Calculated properties

We ran ωB97X-D3(BJ) on gaseous MnCp(CO)(OH2)⁺ (sextet, cation of: aqua(carbonyl)(cyclopentadienyl)manganese) and found that its Hirshfeld partial charge on manganese is 0.45 e, its q_Hirshfeld(Cp) is 0.04 e, its total Hirshfeld charge of the carbon monoxide ligand is 0.24 e, its Hirshfeld group charge of the coordinated H₂O is 0.27 e, its unpaired spin population on manganese from Hirshfeld analysis is 4.53 and its total Hirshfeld spin population of the C5H5 fragment is 0.31.
When gaseous MnCp(CO)2(PF3) (name: dicarbonyl(cyclopentadienyl)(trifluorophosphine)manganese) is calculated with ωB97X-D3(BJ), the Hirshfeld partial charge on manganese is -0.05 e, the q_Hirshfeld(Cp) is 0.12 e, the Hirshfeld charge per carbonyl ligand is -0.05 e and the Hirshfeld (stockholder) charge on the trifluorophosphane ligand is 0.02 e.